First-principles data

Q: What does DFT-HSE06 give for a neutral vacant Si site (next to 2 Pt, 1 Si and 6 Ti) in Ti3Pt4Si4 (C2/m) (33-atom cell, μi = μi(pure element)) (remark: doubtful: it includes the strain energy of another functional's geometry)?
A: The formation energy E_f is 2.82 eV.

Task: estimate the DFT-PBEsol result for a neutral Pt-on-Si antisite (site 2 of 3) in La2ScPt3Si4 (P-4m2) (30-atom cell, μi = μi(pure element)).
Answer: formation energy E_f 1.54 eV

Q: What does MACE-MPA-0 (machine-learned potential) give for a neutral Rb-on-Cs antisite in CsRbLa2O4 (P-6m2) (32-atom cell, μi = μi(pure element))?
A: The formation energy E_f is -0.09 eV.

Task: estimate the DFT-HSE06 result for a neutral vacant Au site (site 2 of 3) in Au6Si (P4/mmm) (28-atom cell, Si-rich growth conditions) (remark: doubtful: it includes the strain energy of another functional's geometry).
Answer: formation energy E_f 0.58 eV